Crystal, Space group, Functional, Result, expt.
KNaLu₂O₄, R3̄m, DFT (r2SCAN), electronic part of the relative permittivity at the r²SCAN level 3.43, -
CrAs2O7, P21, r2SCAN+U, magnetic moment per atom 0.2 μB per atom, -
NbSeBr₃, C2/c, r2SCAN+rVV10, magnetic moment per atom 0.0 μB per atom, -
Li₃Rh₃O₈, R3̄m, DFT (r2SCAN), calculated E_gap 0.0 eV, -
Au₃Tl₂Te₂, C2/m, r2SCAN+rVV10, mass density 10.67 g/cm3; atomization energy per atom 3.17 eV per atom; electronic DOS g(EF) 0.237 per eV per atom, -
inverse spinel iron orthotitanate, Imma, r2SCAN+U, mass density 4.74 g/cm3; E_hull (compound itself excluded from the hull) 22 meV atom⁻¹, "Fe2TiO4 (spinel, Fd-3m): density 4.775 g/cm³ (X-ray)"
K₂V₅O₁₀, C2/m, r2SCAN+U, E_f -2.5 eV per atom, -
palmierite-type Ba₃Nb₂O₈, -, r2SCAN+rVV10, E_f -3.2 eV per atom, -
KLiNb₂O₆, P3̄, r2SCAN+rVV10, bulk modulus 58 GPa, -
CrRhO₂(OH)₂, Pmc2₁, r2SCAN+U+rVV10, calculated E_gap 1.3 eV, -
AgCu₃Co₄O₁₂, Im3̄, DFT (r2SCAN), largest local moment 0.20 μ_B; saturation magnetization 0.13 T; Fermi-level spin polarization magnitude 88 %; magnetic energy difference ΔE = E_other − EFM (lowest-energy other order) 8 meV per magnetic atom, -
PaRu₂Ga, P6₃/mmc, DFT (r2SCAN), mass density 12.01 g/cm3; atomization energy per atom 5.95 eV per atom; electronic DOS g(EF) 0.561 per eV per atom, -
ordered W₀.₅Mo₀.₅Cl₃, P312, "r2SCAN linear response, mean field", linear-response MFA antiferromagnetic transition temperature T_N 500 K, -
SmMo₂SiC, Cmcm, DFT (PBE), V/N 17 Å^3/atom, -
Li₄AgF₅, R3̄m, r2SCAN+rVV10, magnetic moment per atom 0.0 μB per atom, -
LiOsO₂F₂, I4₁md, DFT (r2SCAN), E_f -2.0 eV per atom, -